According to rev-vdW-DF2, the transfer of one CH3N(CH3)CH2CHN(CH3)CH3 ligand from adsorbed Ni(CH3N(CH3)CH2CHN(CH3)CH3)Cl2 onto the Al/Ni-terminated NiAl(110) surface to leave adsorbed NiCl2 (remark: the barrier may be far too high, as the path may not begin at the reactant's lowest pose) has a Ni-N distance in the transition state (breaking bond) of 3.47 Å, a magnitude of the transition state's imaginary frequency (rigid slab) of 65 cm-1, a net Bader charge on the adsorbate in the transition state of -1.57 e and a zero-point correction to the forward barrier of -0.08 eV.